First-principles data

formula  symmetry  case  functional  remark  electronic DOS in a window of about ±0.4 eV centered on the Fermi energy [states/eV per atom]
ZrTaNb2  P4/mmm  neutral Zr-on-Ta antisite, 32-atom cell  rev-vdW-DF2  -  1.463
Sn<sub>7</sub>ZnIr<sub>4</sub>  Immm  closely spaced impurity pair  optB88-vdW  -  0.516
AlZn<sub>3</sub>Ag<sub>4</sub>Ca<sub>2</sub>  C222  -  DFT (PBEsol)  doubtful  0.417
TiS  P63/mmc  F substituting for S, 1 in 18  GFN1-xTB (tight binding)  -  3.201